Simulation summary

| formula | system | functional | remark | result |
|---|---|---|---|---|
| MeCHO adsorbed on Si(100)-(2×1), with one OH and one H on each dimer, and every OH on the same side of the row | molecular adsorption, coverage 0.85 nm⁻² | r2SCAN+rVV10 | at best metastable, as a reacted form is lower in r2SCAN+rVV10 | minimum H-bond length, surface O-H···O (H···acceptor distance) 1.68 Å; largest change in C–O bond distance upon adsorption 0.012 Å; largest change in carbon-carbon bond length on adsorption -0.009 Å; largest change in C–H bond distance upon adsorption -0.009 Å |
| H2O adsorbed on silanol-terminated α-quartz SiO2(0001), 9.7 geminal Si–OH nm⁻² | molecular adsorption, coverage 0.70 nm⁻² | r2SCAN+rVV10 | - | minimum H-bond length, surface O-H···O (H···acceptor distance) 1.60 Å; largest change in O–H bond distance upon adsorption 0.018 Å |